Computed values

| Crystal | Space group | Functional | Computed lowest direct bandgap [eV] |
|---|---|---|---|
| Li7TaO6 | R3 | PBE0@PBE | 7.369 |